DFT results

compound	space group	case	functional	remark	result
Sr3Ta4O12	Im-3	neutral vacancy on the Ta sublattice (V_{Ta}), periodic cell with 38 atoms	r2SCAN	-	average outward breathing displacement of the defect's nearest neighbours 0.110 Å; largest atomic shift in the host crystal 0.346 Å
SnGeSi2O8	P-4	neutral vacancy on the O sublattice (V_{O}) (next to 1 Si), periodic cell with 24 atoms	HSE06	doubtful: the result may have an error that comes from the set-up or the analysis	average outward breathing displacement of the defect's nearest neighbours -0.128 Å
Sc4IrPt2Zn	R-3m	neutral antisite Pt on the Ir sublattice (Pt_{Ir}), periodic cell with 32 atoms	r2SCAN	-	average outward breathing displacement of the defect's nearest neighbours 0.019 Å; largest atomic shift in the host crystal 0.024 Å
Hf3Pd12Ag	P4/mmm	neutral vacancy on the Pd sublattice (V_{Pd}) (site 2 of 5), periodic cell with 32 atoms	r2SCAN	-	average outward breathing displacement of the defect's nearest neighbours -0.015 Å; largest atomic shift in the host crystal 0.025 Å
Ti2Nb2Ge7Si	C2	neutral Ge-on-Nb antisite (next to 9 Ge and 1 Si), 24-atom cell	r2SCAN	-	average outward breathing displacement of the defect's nearest neighbours 0.057 Å; largest atomic shift in the host crystal 0.210 Å
Ca3PdGa3Ge2	P31m	neutral antisite Ge on the Pd sublattice (Ge_{Pd}), periodic cell with 54 atoms	r2SCAN	-	average outward breathing displacement of the defect's nearest neighbours 0.122 Å; largest atomic shift in the host crystal 0.167 Å
Hf3S3Se2Te	P3m1	neutral Se-on-Te antisite, 36-atom cell	r²SCAN+D3(BJ)	-	average outward breathing displacement of the defect's nearest neighbours -0.041 Å; largest atomic shift in the host crystal 0.042 Å
La2AgAu3Sn4	P-4m2	neutral antisite Au on the La sublattice (Au_{La}), periodic cell with 30 atoms	r2SCAN	-	average outward breathing displacement of the defect's nearest neighbours 0.024 Å; largest atomic shift in the host crystal 0.277 Å